When an O atom (bonded to 3 In and 1 Zn; 3.27 Å from the defect) at an O vacancy holding two H (charge +2; as one H on metal and a hydroxyl; the missing O was bonded to 1 In, 1 Ga and 1 Zn; nearest metals Zn at 1.9 Å, In at 2.1 Å, Ga at 2.7 Å, Zn at 3.4 Å and Zn at 3.4 Å) in InGaZnO4 (amorphous, low density, 5.53 g/cm³) is calculated with HSE06 on r2SCAN geometries (remark: such values missed their lab check; a learned potential made the glass), the quadrupole coupling C_Q of ¹⁷O is 1.34 MHz.